Computed values

With r2SCAN meta-GGA, we obtain for an O atom (bonded to 2 Ga and 1 Zn; 3.48 Å from the defect) at interstitial H (charge -1; as a hydroxyl; nearest metals Zn at 2.4 Å, Ga at 2.7 Å, In at 2.8 Å, In at 2.9 Å and Zn at 3.3 Å) in InGaZnO4 with an amorphous structure (remark: not checked against measurements; a learned potential made the glass; metals trap two of the electrons, and in HSE06 such forms are almost never as stable as charge +1; includes a lasting rearrangement of the glass; without the cell's charged background, about 0.2 eV higher per unit of positive charge; with the core hole its sign may differ) an initial-state O 1s binding energy relative to the average for oxygen in the defect-free film of -0.17 eV and an initial-state contribution to the O 1s binding energy shift, referenced to the same atom with no defect present of 0.15 eV.